L12 Pt$_{3}$Mn [Pm-3m], neutral missing Mn atom (v$_\text{Mn}$), in the manganese-rich limit, using a cell of 32 atoms; PET-OMat-S (machine-learned potential); defect formation energy: 2.1 eV
CdZn5Te6 [P1], neutral Te vacancy (site 3 of 6), 24-atom cell, from the pure elements; r2SCAN+SOC (remark: doubtful: it includes the strain energy of another functional's geometry); defect formation energy: 3.4 eV
AlRu [R-3m], neutral missing Al atom (v$_\text{Al}$), +1% biaxial (111) strain, 32-atom supercell, Ru-rich conditions; PET-OMAD-S (machine-learned potential); defect formation energy: 3.4 eV
Ru$_{4}$GeSi$_{3}$ [R3], neutral missing Ru atom (v$_\text{Ru}$) (next to 1 Ge, 6 Ru and 6 Si), 32 atoms per supercell, pure elements as reference; RPBE (remark: doubtful: it includes the strain energy of another functional's geometry); defect formation energy: 1.3 eV
TaSbO$_{5}$ [Amm2], neutral interstitial Li (Li$_\text{i}$), 28 atoms per supercell, pure elements as reference; revPBE (remark: doubtful: it includes the strain energy of another functional's geometry); defect formation energy: -1.9 eV
Nb$_{4}$Ta$_{2}$AsP$_{5}$ [Cm], neutral antisite Nb on the Ta sublattice (Nb$_\text{Ta}$) (site 2 of 2), 36 atoms per supercell, pure elements as reference; PBEsol (remark: doubtful: it includes the strain energy of another functional's geometry); defect formation energy: -0.2 eV
CoMoSi [F-43m], neutral interstitial H (H$_\text{i}$), 24 atoms per supercell, pure elements as reference; MACE-MPA-0 (machine-learned potential); defect formation energy: 0.9 eV
Mg3Zn2O5 [R-3m], neutral Mg vacancy (site 2 of 2), 40-atom cell, from the pure elements; PET-OMat-S (machine-learned potential); defect formation energy: 6.9 eV